First-principles data

- Co(CO)2(NO)⁻ + H2O⁺ ion-pair channel of gas-phase Co(CO)2(NO)(OH2) under electron impact: B2GP-PLYP-D3(BJ)//ωB97X-D3(BJ) (remark: not checked against measurements) thermodynamic threshold energy at 0 K 11.37 eV
- polar orthorhombic (Pca21) ZrO2 with Ca on 6.25% of the cation sites and W on 6.25% of the cation sites, stress-free, one quasi-random Zr28Ca2W2O64 cell, single domain, axis 1 the long one and 3 along the polarization as counted from fluorite: DFT-PBEsol (remark: not checked against measurements) second-order elastic constant C44 76 GPa, second-order elastic constant C55 76 GPa, second-order elastic constant C66 110 GPa
- a single Cu adatom on two layers of pseudomorphic Ru on Rh(111): DFT-PBEsol (remark: the added element's arrangement is assumed) shortest distance to an Ru atom at the transition state of the lowest-barrier hop 2.43 Å, zTS − z_top(clean) for the lowest-barrier hop 1.98 Å, Bader charge at the saddle point of the lowest-barrier hop 0.06 e, adatom spin moment magnitude (Hirshfeld) at the lowest-barrier hopping saddle point 0.00 μ_B
- the gas-phase reaction Hdmap → CH3CHCHN(CH3)CH3 + H2O, Hdmap: 1-dimethylamino-2-propanol: transition-state theory on CCSD(T)//PBE0-D3(BJ) with Lindemann falloff (remark: the same calculation in ωB97M-V missed its lab check on main-group rates) log10 of the rate constant in s⁻¹ at 300 °C in 100 Pa of N2 -12.3
- amorphous In-Ga-O with In:Ga = 1:2, In atom (neighbours O at 2.05, 2.12, 2.13, 2.13 and 2.32 Å; nearest metal In at 3.35 Å; 3.89 Å from the defect) at an O vacancy holding one H (charge 0; as H on metal; the missing O was bonded to 3 In and 1 Ga; nearest metals Ga at 1.8 Å, In at 2.2 Å, In at 2.4 Å, In at 2.8 Å and Ga at 3.0 Å): HSE06 on r2SCAN geometries (remark: a learned potential made the glass; this form is never the stable one in HSE06) l = 0 component of the spin population in the atom's PAW augmentation sphere 0.003 electrons, p-orbital spin population in the atom's PAW sphere 0.002 electrons, nd↑ − nd↓ in the atom's PAW sphere 0.000 electrons
- Si-N bond breaking in silicon nitride (modeled by the cluster Si(NH2)3-NH2) by an aqueous HF/HOAc etchant, extra explicit H2O: 3, etchant: 1 mol/L, preassociated, mechanism: associative: ωB97M-V/SMD//B3LYP-D4 (remark: this method missed its lab check) electronic energy of INT3 (adduct) relative to the separated reactants -125.7 kJ mol⁻¹, ΔEel(TS4, H transfer) vs. separated reactants -126.5 kJ mol⁻¹, IM4 adduct electronic energy relative to the sum of the isolated reactant energies -141.1 kJ mol⁻¹, electronic energy of the fifth transition state relative to the separated reactants (H transfer) -125.7 kJ/mol, relative electronic energy of adduct IM5 (separated reactants as zero) -202.4 kJ mol⁻¹, electronic energy of the sixth transition state relative to the separated reactants (Si-N breaks) -150.1 kJ/mol
- silicon nitride wet-etch step in which two HF molecules cleave the Si-N bond of the model cluster Si(NH2)3-NHSiH3 in water, extra explicit H2O: 3, etchant: 1 mol/L, preassociated, mechanism: associative: PBE0-D3(BJ)/SMD//B3LYP-D4 (remark: this method missed its lab check) free energy of the pre-reaction complex with respect to the isolated reactants at 25 °C -16.4 kJ mol⁻¹, G_rel of the 1st TS (forming Si–F bond, 25 °C, zero at separated reactants) 9.8 kJ mol⁻¹, relative free energy ΔG of the adduct IM1 at 25 °C (separated reactants taken as zero) -51.3 kJ mol⁻¹, Gibbs free energy of TS2 (2 H transfers) relative to the separated reactants at 25 °C -46.8 kJ mol⁻¹, ΔG(IM2) relative to isolated reactants (adduct, T = 25 °C) -77.6 kJ mol⁻¹, TS3 free energy referenced to the free reactants (Si-F bond making, 25 °C) -46.5 kJ mol⁻¹
- diamond-cubic germanium [Fd-3m], C_i defect, net spin moment: 0 μB for charge 0, 1 μB for charge -1: DFT-HSE06 (remark: the spin is unsure; a lower electronic state was found; the carrier changes its orbital on the way; one vibration describes it poorly; such barriers missed their lab check, and real ones can be far lower) Eb,p (classical, CC diagram, q = -1 before capture) 0.15 eV